Simulation summary

At the PBEsol level, Hf5Pd3 in P4/mmm shows an elastic constant C33 of 182.9 GPa, an elastic constant C44 of 69.71 GPa, a Poisson's ratio (Hill average) of 0.345, a longitudinal speed of sound in a polycrystal of 3.988 km/s, a transverse speed of sound in a polycrystal of 1.942 km/s and an elastic Debye temperature of 245.2 K.

According to MS-PBEl, LaIr2SiAs in I4mm, #107 has a density of states within about 0.2 eV of the Fermi level of 0.351 states/eV per atom.

At the PBEsol level, NiAg5 in Cmmm (-0.75% biaxial strain in the (001) plane) shows a lowest optical phonon at the zone centre (negative if imaginary) of 103.1 cm⁻¹.

At the HISS level, K2Li2SeTe in P4mm, #99 ([110] axis strained uniaxially by -2.4%) shows a theoretical smallest direct gap of 3.591 eV, an energy relative to the unstrained cell of 2.145 meV/atom and a uniaxial stress, positive in tension of -1.073 GPa.